Simulation summary

Task: estimate the r2SCAN+rVV10 result for the etch step (*O)3Si(CH3) + HF(g) → (*O)2SiF(CH3) + *OH (HF breaking the Si-O back bond) on a-SiO₂ with Si-CH₃ species at an areal density of 4.1 nm⁻² (four-coordinate Si site, Si-O = 1.62/1.64/1.67 Å and Si-C = 1.85 Å in the initial state, 1.62 Å bond dissociates, 1.45 nm² periodic cell) (remark: one patch of a glass that a learned potential made; one site of one small amorphous model; charges from the smooth valence density).
Answer: AIM atomic charge of the reacting O at the TS geometry -1.56 e, AIM atomic charge of the reacting Si at the TS geometry 3.10 e, AIM atomic charge of the reacting F at the TS geometry -0.81 e and AIM atomic charge of the reacting H at the TS geometry 0.69 e